Relaxed structures from a DFT study of Al in place of Hf at the 180° domain wall on (010) in polar orthorhombic (Pca21) HfO2

They can include metastable forms and reference structures, such as a clean host or a free molecule. Learned potentials proposed many of the starting structures, and made any amorphous part.

The defect with the wall at one place (AlHf71O144, charge -1), relaxed in r2SCAN+rVV10:
216
Lattice="5.0761 5.1789 0 -5.0761 5.1789 0 -0.0003 0.0001 44.8924" pbc="T T T"
O 1.284 3.746 0
O -1.254 4.031 -0.002
O 3.822 4.031 -0.002
O 1.284 8.925 -0.001
Hf 0.063 2.508 1.179
Hf -2.476 5.268 1.178
Hf 2.6 5.268 1.178
Hf 0.063 7.687 1.178
O 1.804 1.874 2.197
O -0.734 5.9 2.197
O 4.342 5.9 2.197
O 1.804 7.053 2.197
O -0.816 3.338 2.796
O -3.353 4.436 2.796
O 1.723 4.436 2.796
O -0.816 8.516 2.796
Hf -2.562 2.743 3.835
Hf 2.514 2.743 3.835
Hf -0.024 5.03 3.835
Hf -0.024 10.209 3.835
O -1.281 1.391 4.808
O -3.819 6.381 4.808
O 1.257 6.381 4.808
O -1.281 6.57 4.808
O 1.261 3.799 5.196
O -1.277 3.973 5.196
O 3.799 3.973 5.196
O 1.261 8.978 5.196
Hf -0.017 2.431 6.161
Hf -2.555 5.341 6.161
Hf 2.521 5.341 6.161
Hf -0.017 7.609 6.161
O 1.812 1.904 7.14
O -0.726 5.867 7.14
O 4.35 5.867 7.14
O 1.812 7.083 7.14
O -0.731 3.275 7.848
O -3.269 4.494 7.848
O 1.807 4.494 7.848
O -0.731 8.454 7.848
Hf -2.566 2.752 8.83
Hf 2.511 2.752 8.83
Hf -0.028 5.018 8.829
Hf -0.028 10.197 8.829
O -1.294 1.381 9.792
O -3.832 6.388 9.792
O 1.244 6.388 9.792
O -1.294 6.56 9.793
O 1.239 3.789 10.18
O -1.299 3.98 10.18
O 3.777 3.98 10.18
O 1.239 8.967 10.18
Hf -0.048 2.44 11.155
Hf -2.586 5.328 11.156
Hf 2.49 5.328 11.156
Hf -0.048 7.619 11.155
O 1.696 1.844 12.189
O -0.841 5.923 12.189
O 4.235 5.923 12.189
O 1.696 7.023 12.189
O -0.774 3.304 12.792
O -3.312 4.463 12.792
O 1.764 4.463 12.792
O -0.774 8.483 12.792
Hf -2.521 2.676 13.813
Hf 2.555 2.675 13.813
Hf 0.016 5.09 13.813
Hf 0.016 10.268 13.813
O -1.305 1.433 14.988
O 1.198 3.647 15.002
O -1.34 4.117 15.003
O 3.736 4.117 15.003
O -3.843 6.33 14.99
O 1.233 6.33 14.989
O -1.305 6.612 14.988
O 1.198 8.826 15.002
Hf -0.137 2.671 16.224
Hf -2.676 5.091 16.225
Hf 2.401 5.091 16.224
Hf -0.137 7.85 16.224
O -1.873 3.308 17.215
O 3.203 3.309 17.216
O 0.666 4.451 17.215
O 0.666 9.63 17.216
O 0.784 1.817 17.79
O -1.753 5.943 17.79
O 3.322 5.943 17.79
O 0.784 6.995 17.79
Hf -0.039 0.145 18.876
Hf -0.038 5.324 18.875
Hf -2.576 7.614 18.875
Hf 2.5 7.613 18.875
O 1.2 3.779 19.817
O -1.337 3.979 19.816
O 3.739 3.981 19.819
O 1.201 8.957 19.819
O -1.319 1.375 20.204
O -3.856 6.383 20.203
O 1.219 6.385 20.204
O -1.319 6.551 20.203
Hf -0.059 2.75 21.203
Hf -2.596 5.008 21.197
Hf 2.476 5.01 21.204
Hf -0.06 7.924 21.202
O -1.901 3.259 22.146
O 3.172 3.258 22.139
O 0.63 4.503 22.141
O 0.644 9.671 22.149
O 0.669 1.89 22.855
O -1.877 5.859 22.859
O 3.2 5.867 22.861
O 0.657 7.079 22.867
Hf -0.037 0.165 23.863
Hf -0.051 5.335 23.88
Hf -2.568 7.587 23.868
Hf 2.494 7.606 23.878
O 1.209 3.789 24.761
O 3.758 3.949 24.753
O -1.334 3.955 24.791
O 1.206 8.986 24.821
O -1.299 1.358 25.191
O -3.843 6.396 25.205
O 1.231 6.397 25.198
O -1.305 6.533 25.208
Hf 2.492 4.987 26.123
Hf -0.026 2.726 26.202
Hf -2.61 5.008 26.214
Hf -0.05 7.952 26.21
O -1.89 3.247 27.083
O 3.129 3.216 27.052
O 0.653 4.478 27.081
O 0.577 9.7 27.191
O -1.795 5.835 27.84
O 3.182 5.825 27.797
O 0.725 7.095 27.842
O 0.617 1.818 27.902
Al 4.805 5.411 28.571
Hf 0.104 5.363 28.814
Hf -2.496 7.545 28.828
Hf 2.62 7.612 28.829
O -1.1 9.164 29.605
O -1.14 3.934 29.704
O 1.391 3.859 29.685
O -3.642 3.787 29.781
O -1.1 1.304 30.048
O -1.134 6.536 30.137
O 1.397 6.409 30.166
O -3.632 6.514 30.278
Hf 0.123 2.747 31.041
Hf -2.466 5.014 31.027
Hf 2.701 5.006 31.013
Hf 0.121 7.984 31.02
O -1.742 3.253 32.03
O 0.816 4.499 32.027
O -1.747 8.45 31.998
O -4.294 4.517 32.064
O 0.736 1.952 32.824
O -1.786 5.848 32.779
O 3.314 5.855 32.758
O 0.76 7.112 32.767
Hf 0.081 0.187 33.725
Hf 0.079 5.354 33.68
Hf -2.46 7.606 33.693
Hf 2.615 7.604 33.697
O -3.72 3.822 34.686
O 1.357 3.825 34.683
O -1.182 3.958 34.677
O -1.189 9.136 34.671
O -1.21 1.372 35.107
O -3.734 6.414 35.118
O 1.33 6.403 35.094
O -1.205 6.555 35.099
Hf 0.076 2.768 36.009
Hf -2.457 5.017 36.01
Hf 2.608 5.017 36.01
Hf 0.074 7.939 36.008
O -1.766 3.284 37.023
O -4.308 4.5 37.019
O 0.769 4.499 37.023
O -1.768 8.462 37.019
O 0.732 1.922 37.742
O -1.802 5.863 37.739
O 3.27 5.861 37.741
O 0.737 7.097 37.736
Hf 0.034 0.17 38.678
Hf 0.034 5.349 38.683
Hf -2.505 7.613 38.68
Hf 2.573 7.612 38.681
O 1.307 3.806 39.679
O -1.231 3.977 39.679
O 3.845 3.976 39.678
O 1.307 8.984 39.677
O -1.25 1.401 40.066
O -3.788 6.381 40.064
O 1.288 6.382 40.065
O -1.25 6.58 40.064
Hf 0.043 2.747 41.007
Hf -2.496 5.034 41.007
Hf 2.581 5.034 41.007
Hf 0.043 7.927 41.007
O -1.677 3.365 42.094
O -4.215 4.417 42.094
O 0.862 4.416 42.094
O -1.677 8.544 42.094
O 0.731 1.869 42.666
O -1.807 5.912 42.665
O 3.269 5.912 42.666
O 0.731 7.048 42.666
Hf -0.077 0.087 43.657
Hf 2.461 2.513 43.657
Hf -0.077 5.266 43.657
Hf 2.462 7.692 43.657
O -1.287 1.533 44.879
O -3.825 6.244 44.878
O 1.251 6.244 44.878
O -1.288 6.712 44.879

The defect with the wall at one place (AlHf71O144, charge -1), relaxed in r2SCAN+rVV10:
216
Lattice="5.0761 5.1789 0 -5.0761 5.1789 0 -0.0003 0.0001 44.8924" pbc="T T T"
O -1.246 1.532 0.017
O 1.257 3.746 0.003
O -1.281 4.028 0.004
O 3.795 4.028 0.004
O -3.784 6.241 0.018
O 1.292 6.241 0.018
O -1.246 6.711 0.017
O 1.257 8.925 0.003
Hf 0.089 2.508 1.239
Hf -2.449 5.267 1.239
Hf 2.628 5.267 1.24
Hf 0.089 7.687 1.239
O -0.714 0.729 2.231
O 1.824 1.87 2.231
O -0.714 5.907 2.23
O 1.825 7.049 2.23
O -0.833 3.363 2.804
O -3.372 4.414 2.804
O 1.704 4.414 2.804
O -0.834 8.542 2.804
Hf -2.548 2.745 3.889
Hf 2.529 2.744 3.89
Hf -0.01 5.034 3.889
Hf -0.008 10.213 3.891
O -1.248 1.401 4.834
O -3.787 6.377 4.834
O 1.29 6.379 4.831
O -1.248 6.579 4.832
O 1.272 3.806 5.218
O -1.266 3.973 5.219
O 3.809 3.975 5.218
O 1.272 8.983 5.219
Hf 0.012 2.434 6.217
Hf -2.523 5.348 6.219
Hf 2.549 5.35 6.212
Hf 0.012 7.607 6.217
O 1.858 1.921 7.153
O -0.677 5.855 7.155
O 4.385 5.866 7.164
O 1.855 7.099 7.16
O -0.704 3.278 7.882
O -3.247 4.49 7.876
O 1.831 4.499 7.874
O -0.716 8.468 7.87
Hf -2.541 2.751 8.893
Hf 2.522 2.77 8.883
Hf 0.005 5.023 8.895
Hf -0.01 10.192 8.878
O -1.252 1.371 9.836
O -3.805 6.409 9.768
O 1.287 6.402 9.806
O -1.256 6.568 9.775
O 1.258 3.825 10.223
O -1.278 3.961 10.213
O 3.796 3.961 10.22
O 1.252 8.999 10.205
Hf -2.538 5.371 11.138
Hf 0.003 2.406 11.225
Hf 2.563 5.349 11.23
Hf -0.02 7.631 11.216
O 1.902 1.963 12.066
O -0.699 5.88 12.096
O 1.845 7.11 12.097
O -0.622 0.657 12.205
O -3.228 4.533 12.811
O -0.771 3.262 12.857
O 1.749 4.523 12.855
O -0.663 8.539 12.916
Al 0.225 10.125 13.586
Hf -2.666 2.746 13.843
Hf 2.45 2.812 13.842
Hf -0.15 4.995 13.828
O 1.054 1.194 14.619
O 1.094 6.423 14.718
O -1.437 6.498 14.7
O 3.596 6.571 14.795
O 1.053 9.054 15.063
O 1.088 3.822 15.152
O -1.443 3.948 15.18
O 3.586 3.844 15.292
Hf -0.167 2.374 16.035
Hf 2.42 5.344 16.041
Hf -2.747 5.351 16.028
Hf -0.168 7.611 16.056
O 1.701 1.908 17.012
O -0.861 5.859 17.042
O 1.696 7.105 17.045
O 4.248 5.84 17.078
O -0.806 3.246 17.782
O -3.36 4.503 17.772
O 1.74 4.51 17.793
O -0.782 8.406 17.838
Hf -2.661 2.754 18.711
Hf 2.414 2.752 18.707
Hf -0.125 5.004 18.694
Hf -0.127 10.171 18.74
O 1.142 1.222 19.685
O 1.136 6.399 19.692
O -1.403 6.532 19.697
O 3.673 6.536 19.7
O 1.159 3.803 20.113
O 3.688 3.944 20.132
O -1.377 3.955 20.109
O 1.163 8.986 20.121
Hf -0.121 2.419 21.023
Hf -2.655 5.341 21.024
Hf 2.41 5.341 21.024
Hf -0.123 7.59 21.023
O 1.721 1.896 22.034
O -0.816 5.859 22.037
O 4.261 5.859 22.034
O 1.719 7.074 22.037
O -0.784 3.261 22.75
O -3.318 4.497 22.755
O 1.754 4.495 22.753
O -0.779 8.436 22.756
Hf -2.621 2.746 23.695
Hf 2.457 2.745 23.694
Hf -0.082 5.009 23.697
Hf -0.082 10.189 23.692
O -3.893 6.382 24.692
O 1.183 6.381 24.693
O -1.355 6.552 24.693
O 3.722 6.553 24.692
O 1.202 3.778 25.078
O -1.336 3.977 25.078
O 3.74 3.978 25.078
O 1.202 8.957 25.079
Hf -0.091 2.432 26.021
Hf -2.63 5.324 26.021
Hf 2.447 5.324 26.021
Hf -0.092 7.612 26.021
O 1.626 1.814 27.109
O -0.912 5.943 27.109
O 4.164 5.943 27.109
O 1.626 6.993 27.109
O -0.78 3.311 27.68
O -3.319 4.446 27.68
O 1.757 4.446 27.679
O -0.78 8.49 27.68
Hf -2.511 2.666 28.671
Hf 2.565 2.666 28.671
Hf 0.028 5.093 28.671
Hf 0.028 10.272 28.671
O -1.333 1.433 29.906
O 1.238 3.646 29.893
O -1.3 4.114 29.892
O 3.776 4.115 29.892
O -3.871 6.327 29.905
O 1.205 6.327 29.905
O -1.333 6.612 29.907
O 1.238 8.825 29.893
Hf -0.112 2.672 31.085
Hf -2.649 5.09 31.085
Hf 2.426 5.09 31.085
Hf -0.112 7.851 31.085
O -1.853 3.305 32.104
O 3.223 3.305 32.104
O 0.684 4.459 32.103
O 0.684 9.638 32.104
O 0.766 1.842 32.703
O -1.773 5.922 32.704
O 3.304 5.922 32.703
O 0.766 7.021 32.703
Hf -0.025 0.149 33.742
Hf -0.025 5.328 33.742
Hf -2.563 7.615 33.742
Hf 2.513 7.615 33.742
O 1.232 3.788 34.715
O -1.306 3.977 34.715
O 3.77 3.977 34.715
O 1.232 8.967 34.715
O -1.309 1.381 35.102
O -3.848 6.385 35.103
O 1.228 6.385 35.103
O -1.309 6.559 35.102
Hf -0.032 2.749 36.068
Hf -2.57 5.017 36.068
Hf 2.506 5.018 36.068
Hf -0.032 7.928 36.068
O -1.861 3.275 37.047
O -4.4 4.492 37.047
O 0.676 4.492 37.047
O -1.861 8.454 37.047
O 0.682 1.904 37.755
O -1.856 5.864 37.755
O 3.22 5.864 37.755
O 0.682 7.083 37.755
Hf -0.021 0.162 38.736
Hf -0.021 5.34 38.736
Hf -2.56 7.607 38.737
Hf 2.517 7.607 38.737
O 1.245 3.799 39.699
O -1.293 3.97 39.699
O 3.783 3.97 39.699
O 1.245 8.977 39.699
O -1.288 1.39 40.087
O -3.826 6.379 40.087
O 1.25 6.379 40.087
O -1.288 6.569 40.087
Hf -0.001 2.74 41.062
Hf -2.539 5.03 41.063
Hf 2.537 5.03 41.063
Hf -0.001 7.918 41.062
O -1.746 3.335 42.096
O -4.284 4.436 42.096
O 0.792 4.436 42.096
O -1.746 8.514 42.096
O 0.726 1.876 42.699
O -1.813 5.895 42.699
O 3.263 5.895 42.699
O 0.726 7.055 42.699
Hf -0.065 0.09 43.72
Hf -0.065 5.269 43.72
Hf -2.604 7.683 43.72
Hf 2.473 7.683 43.72

The defect with the wall at one place (AlHf71O144, charge -1), relaxed in r2SCAN+rVV10:
216
Lattice="5.0761 5.1789 0 -5.0761 5.1789 0 -0.0003 0.0001 44.8924" pbc="T T T"
O 1.264 3.746 -0.004
O 1.264 8.925 -0.003
Hf 0.062 2.507 1.198
Hf -2.477 5.265 1.197
Hf 2.599 5.265 1.197
Hf 0.062 7.686 1.197
O 1.799 1.87 2.205
O -0.738 5.9 2.205
O 4.338 5.9 2.205
O 1.799 7.049 2.205
O -0.838 3.345 2.795
O -3.376 4.426 2.795
O 1.701 4.426 2.795
O -0.838 8.523 2.795
Hf -2.574 2.741 3.852
Hf 2.502 2.741 3.852
Hf -0.036 5.029 3.852
Hf -0.036 10.208 3.852
O -1.287 1.392 4.813
O -3.825 6.378 4.813
O 1.251 6.378 4.813
O -1.287 6.571 4.813
O 1.245 3.798 5.199
O -1.293 3.972 5.199
O 3.783 3.972 5.199
O 1.245 8.977 5.199
Hf -0.027 2.429 6.178
Hf -2.565 5.34 6.178
Hf 2.511 5.34 6.179
Hf -0.027 7.608 6.178
O 1.803 1.905 7.145
O -0.735 5.864 7.145
O 4.341 5.864 7.145
O 1.803 7.084 7.145
O -0.749 3.277 7.852
O -3.287 4.491 7.852
O 1.789 4.491 7.852
O -0.749 8.456 7.852
Hf -2.582 2.75 8.847
Hf 2.494 2.75 8.847
Hf -0.044 5.018 8.847
Hf -0.044 10.197 8.847
O -1.305 1.381 9.796
O -3.843 6.386 9.797
O 1.233 6.386 9.796
O -1.305 6.56 9.797
O 1.219 3.79 10.185
O -1.319 3.978 10.185
O 3.757 3.978 10.185
O 1.219 8.969 10.185
Hf -0.063 2.439 11.173
Hf -2.601 5.327 11.174
Hf 2.475 5.327 11.173
Hf -0.063 7.618 11.173
O 1.69 1.851 12.19
O -0.848 5.916 12.189
O 4.228 5.916 12.189
O 1.69 7.029 12.19
O -0.798 3.304 12.798
O -3.336 4.463 12.799
O 1.741 4.463 12.799
O -0.798 8.482 12.799
Hf -2.546 2.676 13.832
Hf 2.531 2.677 13.832
Hf -0.008 5.088 13.831
Hf -0.01 10.268 13.832
O -1.308 1.439 14.982
O 1.163 3.643 15.01
O -1.374 4.118 15.011
O 3.702 4.121 15.013
O -3.847 6.324 14.985
O 1.229 6.326 14.986
O -1.309 6.615 14.983
O 1.163 8.823 15.013
Hf -0.163 2.669 16.248
Hf -2.7 5.093 16.243
Hf 2.372 5.092 16.25
Hf -0.161 7.843 16.246
O -1.886 3.319 17.23
O 3.187 3.316 17.222
O 0.645 4.446 17.225
O 0.661 9.61 17.238
O 0.805 1.795 17.775
O -1.74 5.957 17.778
O 3.337 5.964 17.78
O 0.793 6.983 17.787
Hf -0.043 0.151 18.884
Hf -0.058 5.318 18.9
Hf -2.573 7.604 18.888
Hf 2.487 7.625 18.898
O 1.184 3.76 19.803
O -1.36 3.988 19.833
O 3.733 3.98 19.795
O 1.182 8.959 19.866
O -1.317 1.376 20.195
O -3.86 6.381 20.213
O 1.214 6.381 20.203
O -1.321 6.551 20.212
Hf -0.045 2.72 21.235
Hf 2.47 4.995 21.16
Hf -0.071 7.945 21.246
Hf -2.632 5.012 21.251
O 3.119 3.222 22.088
O -1.897 3.253 22.119
O 0.645 4.472 22.118
O 0.571 9.693 22.23
O 3.191 5.832 22.816
O 0.622 1.811 22.923
O -1.791 5.844 22.859
O 0.731 7.085 22.862
Al 4.803 5.41 23.605
Hf 0.095 5.36 23.846
Hf -2.504 7.546 23.859
Hf 2.612 7.611 23.861
O -1.108 9.166 24.637
O -1.149 3.936 24.736
O 1.382 3.856 24.717
O -3.65 3.783 24.814
O -1.108 1.305 25.077
O 1.389 6.406 25.194
O -1.143 6.536 25.166
O -3.644 6.508 25.303
Hf 2.694 5.005 26.047
Hf 0.115 2.745 26.075
Hf -2.474 5.012 26.061
Hf 0.113 7.982 26.055
O -1.755 8.448 27.028
O -1.749 3.251 27.061
O -4.302 4.516 27.095
O 0.809 4.498 27.058
O -1.789 5.847 27.81
O 3.311 5.854 27.789
O 0.757 7.11 27.798
O 0.734 1.949 27.854
Hf 0.077 5.353 28.714
Hf -2.463 7.604 28.727
Hf 2.613 7.602 28.731
Hf 0.079 0.186 28.759
O -3.722 3.822 29.715
O 1.354 3.825 29.712
O -1.185 3.956 29.706
O -1.191 9.133 29.7
O -1.21 1.369 30.139
O -3.735 6.415 30.149
O 1.33 6.404 30.126
O -1.206 6.551 30.13
Hf 0.074 2.768 31.041
Hf -2.459 5.014 31.043
Hf 2.606 5.014 31.043
Hf 0.072 7.939 31.041
O -1.778 3.275 32.045
O -4.32 4.505 32.041
O 0.757 4.505 32.045
O -1.78 8.454 32.041
O 0.731 1.926 32.778
O -1.802 5.857 32.775
O 3.27 5.854 32.777
O 0.737 7.101 32.772
Hf 0.046 0.174 33.713
Hf 0.047 5.354 33.718
Hf -2.493 7.605 33.715
Hf 2.585 7.604 33.716
O 1.317 3.82 34.687
O -1.22 3.961 34.687
O 3.855 3.96 34.686
O 1.317 8.997 34.685
O -1.235 1.374 35.107
O -3.773 6.405 35.106
O 1.303 6.406 35.106
O -1.235 6.553 35.106
Hf 0.042 2.762 36.028
Hf -2.496 5.017 36.027
Hf 2.581 5.017 36.028
Hf 0.042 7.942 36.028
O -1.801 3.279 37.025
O -4.339 4.5 37.025
O 0.737 4.5 37.025
O -1.801 8.458 37.025
O 0.713 1.917 37.744
O -1.825 5.862 37.744
O 3.251 5.862 37.744
O 0.713 7.096 37.744
Hf 0.013 0.168 38.699
Hf 0.014 5.346 38.698
Hf -2.524 7.61 38.698
Hf 2.552 7.61 38.698
O 1.282 3.804 39.681
O -1.256 3.974 39.681
O 3.821 3.974 39.681
O 1.282 8.983 39.681
O -1.265 1.396 40.07
O -3.803 6.382 40.07
O 1.273 6.382 40.07
O -1.265 6.575 40.07
Hf 0.024 2.745 41.024
Hf -2.515 5.032 41.023
Hf 2.562 5.032 41.023
Hf 0.024 7.924 41.024
O -1.71 3.351 42.089
O -4.247 4.426 42.089
O 0.829 4.426 42.089
O -1.71 8.53 42.089
O 0.721 1.873 42.676
O -1.817 5.904 42.675
O 3.259 5.904 42.675
O 0.721 7.051 42.676
Hf -0.08 0.087 43.677
Hf 2.459 2.509 43.678
Hf -0.08 5.266 43.677
Hf 2.459 7.688 43.677
O -1.28 1.531 44.887
O -1.274 4.027 44.888
O 3.802 4.027 44.888
O -3.818 6.243 44.886
O 1.258 6.243 44.886
O -1.28 6.709 44.887

The defect with the wall at one place (AlHf71O144, charge -1), relaxed in r2SCAN+rVV10:
216
Lattice="5.0761 5.1789 0 -5.0761 5.1789 0 -0.0003 0.0001 44.8924" pbc="T T T"
O -1.277 1.531 -0.003
O -3.815 6.242 -0.003
O 1.261 6.242 -0.003
O -1.277 6.71 -0.003
Hf 0.067 2.506 1.205
Hf -2.471 5.267 1.205
Hf 2.605 5.267 1.205
Hf 0.067 7.684 1.205
O 1.81 1.874 2.205
O -0.728 5.899 2.205
O 4.348 5.899 2.205
O 1.81 7.053 2.205
O -0.827 3.349 2.795
O -3.365 4.424 2.795
O 1.711 4.424 2.795
O -0.827 8.528 2.795
Hf -2.557 2.742 3.858
Hf 2.519 2.742 3.858
Hf -0.019 5.031 3.858
Hf -0.019 10.21 3.858
O -1.263 1.394 4.81
O -3.801 6.379 4.81
O 1.275 6.379 4.81
O -1.263 6.573 4.81
O 1.266 3.803 5.199
O -1.272 3.969 5.199
O 3.804 3.969 5.199
O 1.266 8.982 5.199
Hf 0.003 2.428 6.18
Hf -2.535 5.345 6.18
Hf 2.541 5.345 6.18
Hf 0.003 7.606 6.18
O 1.847 1.916 7.134
O -0.691 5.857 7.134
O 4.385 5.857 7.134
O 1.847 7.095 7.134
O -0.707 3.277 7.853
O -3.245 4.495 7.854
O 1.831 4.495 7.853
O -0.707 8.456 7.853
Hf -2.545 2.758 8.85
Hf 2.531 2.758 8.85
Hf -0.007 5.015 8.85
Hf -0.007 10.193 8.85
O -1.262 1.372 9.772
O -3.801 6.4 9.772
O 1.276 6.4 9.771
O -1.262 6.551 9.771
O 1.261 3.815 10.189
O -1.277 3.957 10.19
O 3.799 3.957 10.19
O 1.261 8.994 10.19
Hf -0.001 2.422 11.161
Hf -2.539 5.349 11.161
Hf 2.537 5.349 11.16
Hf -0.001 7.602 11.161
O 1.847 1.917 12.106
O -0.69 5.854 12.104
O 4.384 5.856 12.107
O 1.847 7.096 12.107
O -0.702 3.276 12.828
O -3.237 4.496 12.829
O 1.837 4.495 12.826
O -0.701 8.454 12.828
Hf -2.537 2.752 13.832
Hf 2.537 2.753 13.831
Hf -0.002 5.017 13.829
Hf -0.002 10.198 13.833
O -1.251 1.384 14.764
O -3.793 6.39 14.758
O 1.286 6.388 14.757
O -1.255 6.555 14.755
O 1.259 3.799 15.15
O -1.275 3.97 15.16
O 3.798 3.974 15.154
O 1.261 8.977 15.153
Hf -0.006 2.447 16.159
Hf -2.545 5.334 16.152
Hf 2.525 5.335 16.155
Hf -0.003 7.609 16.151
O 1.781 1.866 17.126
O -0.764 5.894 17.133
O 4.301 5.915 17.146
O 1.776 7.046 17.145
O -0.732 3.298 17.795
O -3.278 4.431 17.765
O 1.79 4.447 17.758
O -0.731 8.496 17.755
Hf -2.494 2.707 18.825
Hf 2.579 2.707 18.805
Hf 0.039 5.091 18.823
Hf 0.055 10.251 18.777
O -3.683 6.275 19.789
O -1.132 6.709 19.843
O -1.187 1.491 19.947
O 1.393 6.286 19.858
O 1.224 3.663 20.034
O -1.335 4.169 20.034
O 3.769 4.161 19.991
O 1.232 8.839 20.086
Hf -0.1 2.647 21.24
Hf -2.749 5.155 21.3
Hf 2.497 5.186 21.27
Hf -0.116 7.798 21.259
O 1.29 1.614 22.299
O -1.646 8.671 22.256
O -1.582 3.538 22.366
O 1.001 4.218 22.393
O -1.319 6.176 22.483
O 1.236 6.755 22.462
O 0.879 9.454 22.499
O 3.811 6.122 22.653
Hf -0.031 5.244 23.733
Al 5.006 5.216 23.728
Hf -2.596 7.657 23.684
Hf 2.55 7.632 23.779
O 3.912 4.12 24.737
O -1.253 4.06 24.84
O -4.025 6.209 24.849
O 1.306 3.648 24.868
O 1.123 6.269 25.047
O 1.367 8.762 24.951
O -1.443 6.622 25.069
O 3.614 6.647 25.22
Hf -0.079 2.719 26.107
Hf -2.67 5.047 26.063
Hf 2.523 5.028 26.079
Hf -0.074 7.899 26.08
O 3.24 3.314 27.085
O 0.715 4.465 27.113
O 0.661 9.656 27.113
O -1.812 3.351 27.158
O 0.752 1.85 27.721
O -1.828 5.9 27.748
O 3.234 5.881 27.799
O 0.712 7.07 27.761
Hf -0.037 5.336 28.723
Hf -2.558 7.608 28.735
Hf 2.506 7.612 28.746
Hf -0.036 0.161 28.759
O 1.239 3.797 29.723
O -1.296 3.978 29.746
O 3.778 3.964 29.725
O 1.238 8.986 29.73
O -1.313 1.383 30.141
O -3.853 6.403 30.12
O 1.215 6.391 30.131
O -1.321 6.562 30.128
Hf -0.032 2.764 31.064
Hf -2.572 5.022 31.063
Hf 2.5 5.017 31.058
Hf -0.034 7.931 31.062
O -1.876 3.279 32.062
O 3.201 3.275 32.055
O 0.668 4.5 32.06
O 0.66 9.681 32.053
O 0.659 1.917 32.779
O -1.878 5.859 32.78
O 3.192 5.856 32.779
O 0.656 7.099 32.783
Hf -0.033 0.172 33.73
Hf -0.031 5.352 33.735
Hf -2.569 7.603 33.732
Hf 2.507 7.602 33.733
O 1.243 3.816 34.696
O -1.295 3.959 34.697
O 3.78 3.958 34.695
O 1.242 8.996 34.694
O -1.306 1.372 35.113
O -3.844 6.402 35.113
O 1.232 6.402 35.116
O -1.306 6.552 35.114
Hf -0.026 2.759 36.043
Hf -2.564 5.016 36.042
Hf 2.513 5.015 36.043
Hf -0.025 7.939 36.043
O -1.865 3.276 37.031
O 3.212 3.276 37.032
O -4.403 4.498 37.031
O 0.674 4.498 37.032
O 0.663 1.916 37.751
O -1.876 5.858 37.751
O 3.201 5.859 37.751
O 0.662 7.095 37.752
Hf -0.031 0.167 38.713
Hf -0.031 5.346 38.712
Hf -2.569 7.607 38.712
Hf 2.507 7.607 38.712
O 1.241 3.804 39.685
O -1.297 3.97 39.685
O 3.78 3.97 39.685
O 1.241 8.983 39.685
O -1.301 1.393 40.076
O -3.839 6.381 40.076
O 1.237 6.381 40.076
O -1.301 6.572 40.076
Hf -0.009 2.743 41.035
Hf -2.547 5.031 41.035
Hf 2.529 5.031 41.035
Hf -0.009 7.922 41.035
O -1.747 3.343 42.086
O -4.285 4.43 42.086
O 0.792 4.43 42.086
O -1.747 8.522 42.086
O 0.704 1.877 42.682
O -1.834 5.897 42.682
O 3.243 5.897 42.682
O 0.704 7.056 42.682
Hf -0.088 0.09 43.689
Hf 2.45 2.505 43.689
Hf -0.088 5.269 43.689
Hf 2.45 7.684 43.689
O 1.253 3.749 44.887
O -1.285 4.025 44.887
O 3.791 4.025 44.887
O 1.253 8.928 44.887
